DFT results

DFT-r2SCAN predicts that Mn3Au5 (C2/m) has a formation energy from the elements of -0.26 eV/atom. DFT-r2SCAN predicts that NiCu3Ga (Cmcm) has an absorption cross section per unit volume of a small sphere in water from 400 to 700 nm of 19 μm²/μm³ and an absorption cross section per unit volume of a small sphere in water from 700 to 1350 nm of 4.3 μm²/μm³. r²SCAN+rVV10 predicts that tetragonal BaAg2BiS4 (I-42m) has an unscreened Drude plasma frequency ħω_p of 2.53 eV, a smallest eigenvalue of the unscreened plasma frequency tensor of 0.64 eV, a lowest plasmon energy of 1.25 eV, a width of the transparency window above the plasmon of 0.00 eV, a total solar absorptance of an opaque surface of 69 % and a fraction of daylight transmitted by a 10-nm-thick film of 51 %. r²SCAN with spin–orbit coupling gives C5H8N2S (Cmcm) a magnitude of the valence-band spin splitting of 0.00 meV, a valence-band spin-splitting coefficient α of 0.00 eV Å, a spin splitting Δ_CB of 0.00 meV and a spin-splitting parameter α of the conduction band of 0.00 eV Å. r²SCAN+rVV10 gives monoclinic RaGdAgS3 (C2/m) an Ag–S nearest-neighbor distance of 2.61 Å, a Gd–S nearest-neighbor distance of 2.77 Å and a Ra–S nearest-neighbor distance of 3.13 Å. DFT-r2SCAN gives tetragonal La2Cu3Ga4Al (P-4m2) an average net Bader charge per La atom of 1.50 e, an average net Bader charge per Cu atom of -0.56 e, an average net Bader charge per Ga atom of -0.60 e and an average net Bader charge per Al atom of 1.09 e. r²SCAN+rVV10 predicts that C4H4O4 (P21/c) has a CB effective mass m_e* at 13° from the a* direction of 3.9 mₑ, an effective electron mass at 13° to the c direction of 5.5 mₑ and an electron effective mass along b of 11 mₑ. DFT-r2SCAN gives orthorhombic YCoGe2 (Cmcm) a bulk modulus B_0 of 115 GPa. r²SCAN+rVV10 predicts that NaCaAs (F-43m) has a mean Bader atomic volume of sodium of 10.2 Å³, a mean Bader atomic volume of calcium of 16.8 Å³ and a mean Bader atomic volume of arsenic of 54.9 Å³. DFT-r2SCAN gives KTiHF6 (P1) a formation energy from the elements of -3.14 eV/atom. DFT-r2SCAN predicts that rhombohedral BaNi12P6 (R-3m) has a N(E_F) of 0.65 per eV per atom. r²SCAN+rVV10 gives monoclinic HgBeTe2 (Cm) a cell volume per atom of 27.9 A^3/atom. DFT-r2SCAN predicts that monoclinic NaRuP2O7 (C2) has an electron effective mass m* of 3.40 mₑ. DFT-r2SCAN gives tetragonal Sc5Zr4Ag (P4/mmm) a real part of the dielectric function at 633 nm of -3.6 and an optical dielectric constant (imaginary part, 633 nm) of 17. r²SCAN+U+rVV10 predicts that monoclinic Mn4(C2O4)(PO4)2·2H2O (P2_1/c) has a paramagnetic Curie–Weiss temperature of -27 K. r²SCAN+U shifted to the HSE06 gap gives monoclinic CoVO4 (C2/m) a refractive index extrapolated to infinite wavelength of 2.51, an ε_∞ of 6.30, a refractive index n (λ = 589 nm) of 2.68, an optical anisotropy Δn in the long-wavelength limit of 0.181, a birefringence at 589 nm of 0.219 and a V-number of 12.